Simulation summary

r²SCAN+SOC gives LaTiPO (P4/nmm) an average DOS within approximately ±0.4 eV of the Fermi level of 0.457 states/eV per atom.
r2SCAN gives Zr4PtGa (I422) an average DOS within approximately ±0.4 eV of the Fermi level of 1.004 states/eV per atom.
TM predicts that TiMoNi2Al4 (Pmm2) has an average DOS within approximately ±0.4 eV of the Fermi level of 0.668 states/eV per atom.
r²SCAN+SOC predicts that Mg_In in HfAuIn (P-6m2) (sublattice concentration 1/12) (remark: doubtful: the cells may differ in a second way, such as a distortion that only some of them made, so their differences needn't come from the stated change) has an average DOS within approximately ±0.4 eV of the Fermi level of 0.455 states/eV per atom.
PBEsol gives Pt4BiSb3As4 (R3) an average DOS within approximately ±0.4 eV of the Fermi level of 0.160 states/eV per atom and an E_mix (ref. PtSbAs and PtBiAs, both P213) of 5.776 meV/atom.
r2SCAN gives Ta_Zr in Mg2ZrNi9 (R-3m) (sublattice concentration 1/4) an average DOS within approximately ±0.4 eV of the Fermi level of 0.878 states/eV per atom.
PBEsol predicts that ordered In3Te2Se0.5S1.5 (P1) has an average DOS within approximately ±0.4 eV of the Fermi level of 0.251 states/eV per atom.
optB88-vdW gives Pt3In2 (P63/mmc) (remark: doubtful) an average DOS within approximately ±0.4 eV of the Fermi level of 0.224 states/eV per atom.
HSE06 predicts that neutral Va_Au in AuAg2In (P-3m1) (36-atom host supercell) (remark: doubtful) has an average DOS within approximately ±0.4 eV of the Fermi level of 0.240 states/eV per atom.
r2SCAN predicts that Ag_Pd in Co5Pd (P-3m1) (25% Ag doping) has an average DOS within approximately ±0.4 eV of the Fermi level of 0.759 states/eV per atom, a spin polarisation of the electronic states near the Fermi level of -63.60 %, a cell spin magnetic moment of 37.1 Bohr magnetons and a largest atomic spin magnetic moment of 2.012 Bohr magnetons.
r²SCAN+SOC predicts that neutral Pt_Ca in CaYPt2 (P4/mmm) (32-atom host supercell) has an average DOS within approximately ±0.4 eV of the Fermi level of 0.389 states/eV per atom.
LDA+U gives LaTi2O6 (I-42m) an average DOS within approximately ±0.4 eV of the Fermi level of 0.541 states/eV per atom.
HISS predicts that neutral Sr_Ga in Sr3GaO (Pm-3m) (40-atom host supercell) has an average DOS within approximately ±0.4 eV of the Fermi level of 0.469 states/eV per atom.
r²SCAN+SOC predicts that Ge substituting for Sn (site 2 of 3) in La2PdCu3Sn4 (C222) (1 in 12) has an average DOS within approximately ±0.4 eV of the Fermi level of 0.417 states/eV per atom.
BEEF-vdW predicts that Pd3Rh4PtAg4 (Cm) has an average DOS within approximately ±0.4 eV of the Fermi level of 1.374 states/eV per atom and an E_mix (ref. RhPtAg and PdRhAg, both P2/m) of -2.064 meV/atom.
PBEsol gives neutral Va_Mg (next to 4 Mg and 12 Ni) in Mg3Ni8Sn (Cm) (36-atom host supercell) an average DOS within approximately ±0.4 eV of the Fermi level of 0.991 states/eV per atom.